Simulation summary

compound	space group	system	method	result
NaSr₂Mg₂O₂F₅	I4/mmm, no. 139	-	r²SCAN+rVV10	net spin moment 0.00 Bohr magnetons per atom
calcium gold carbide Ca₂AuC₈	R3̄m, no. 166	-	r²SCAN	weighted surface energy γ̄ (Wulff shape) 0.59 J/m²; Wulff area ratio A_{hkl}/A_total for the dominant form 55 %; Wulff shape flatness 5.46; crystal elongation from the Wulff construction 1; sphericity of the Wulff shape 0.58; formation energy E_f of 5 nm NPs -0.050 eV/atom
monoclinic CoSb₂ (001) surface	-	spin-paired calculation	r²SCAN	specific surface energy 1.03 J/m²
GaAlN2	F-43m	-	r²SCAN	theoretical lowest direct bandgap 3.25 eV